Fe6Ge2B (P-62m) by r²SCAN => nearest neighbours (Fe–B) 2.11 Å, nearest neighbours (Fe–Ge) 2.45 Å
scandium tungsten ruthenium silicide Sc2WRu5Si2 (P4/mbm) by r²SCAN => nearest neighbours (Ru–Si) 2.35 Å, nearest neighbours (W–Ru) 2.63 Å, nearest neighbours (Sc–Si) 2.78 Å
Mn3GeI8 (R-3m) by r2SCAN+U+rVV10 => nearest neighbours (Mn–I) 2.92 Å, nearest neighbours (Ge–I) 2.98 Å
Ca3Cu4Zn4 intermetallic (I-43m) by r²SCAN => nearest neighbours (Cu–Zn) 2.35 Å, nearest neighbours (Ca–Zn) 3.08 Å
C7H6MnN4O2 (P21/c) by r2SCAN+rVV10 => nearest neighbours (N–H) 1.02 Å, nearest neighbours (C–H) 1.08 Å, nearest neighbours (N–N) 1.17 Å, nearest neighbours (C–O) 1.27 Å, nearest neighbours (C–C) 1.38 Å, nearest neighbours (Mn–O) 2.06 Å
dysprosium cobalt germanide Dy2CoGe2 (C2/m) by r²SCAN => nearest neighbours (Co–Ge) 2.37 Å, nearest neighbours (Dy–Ge) 2.89 Å
iron tantalum telluride FeTaTe4 (C2/m) by r2SCAN+rVV10 => nearest neighbours (Fe–Te) 2.63 Å, nearest neighbours (Ta–Te) 2.66 Å
KPaTeO6 (P-31c) by r²SCAN => nearest neighbours (Te–O) 1.93 Å, nearest neighbours (Pa–O) 2.20 Å, nearest neighbours (K–O) 2.77 Å